Formula  Symmetry  Case  Theory  Remark  Surface energy γ [J m-2]
CsPt<sub>2</sub>Te<sub>3</sub>  Pmmn, #59  (100) slab  r²SCAN+rVV10  -  0.3
KSc(CO3)2  I-42d  (101) surface  r2SCAN  may be polar  1.0
SrY2Al2Ge2Te3  Cm  (110) surface  r²SCAN+rVV10  -  0.7
Cs<sub>4</sub>Na<sub>2</sub>Li<sub>2</sub>Cu<sub>2</sub>Ga<sub>2</sub>Se<sub>5</sub>S<sub>3</sub>  C2, #5  (001) slab  r2SCAN  -  0.3
LiTiPd<sub>2</sub>  Fm-3m, #225  (221) slab  r2SCAN  -  1.5
YZrOs<sub>4</sub>  P6<sub>3</sub>mc, #186  (10-11) slab  r2SCAN  -  2.6
NaMoO<sub>3</sub>  Cmcm, #63  (010) slab  r2SCAN  -  0.4
CuAl<sub>2</sub>PN<sub>4</sub>  I-4, #82  (110) slab  r2SCAN  -  2.8
Ag<sub>4</sub>CrSn<sub>3</sub>Te<sub>8</sub>  R-3m, #166  (10-11) slab  r2SCAN  -  0.3
HgSnSCl2  Cmcm  (130) surface  r2SCAN  -  0.2
LaMn2Ni3  Cmmm  (201) surface  r2SCAN  -  1.5
Sc<sub>2</sub>TeO<sub>6</sub>  P321, #150  (10-11) slab  r2SCAN  may be polar  1.4
Pb<sub>7</sub>Hf<sub>3</sub>O<sub>20</sub>  P2/c, #13  (110) slab  r2SCAN  -  1.1
Tl<sub>3</sub>VO<sub>4</sub>  Imm2, #44  (121) slab  r²SCAN+rVV10  -  0.4
Ba24HgHf5O36  P-1  (010) surface  r2SCAN  -  0.8
B-Nb<sub>2</sub>O<sub>5</sub>  -  (111) slab  r2SCAN  -  0.8
Ca<sub>4</sub>As<sub>2</sub>O  Pnma, #62  (011) slab  r²SCAN+rVV10  -  0.8
Nb<sub>35</sub>WN<sub>18</sub>  Cm, #8  (310) slab  r2SCAN  -  2.8
CdZn<sub>3</sub>O<sub>4</sub>  Pmn2<sub>1</sub>, #31  (230) slab  r²SCAN+rVV10  -  1.3
Sn<sub>8</sub>TeS<sub>7</sub>  R3, #146  (2-1-13) slab  r²SCAN+rVV10  perhaps lowered by a distortion  0.4
ZnTiN<sub>2</sub>  P2<sub>1</sub>, #4  (001) slab  r²SCAN+rVV10  -  1.8
Cu<sub>2</sub>PdO<sub>4</sub>  C2/m, #12  (100) slab  r2SCAN  -  0.2
Be2InPN4  I-42m  (102) surface  r²SCAN+rVV10  -  2.2
HfTiO<sub>4</sub>  I4<sub>1</sub>/amd, #141  (100) slab  r2SCAN  -  0.9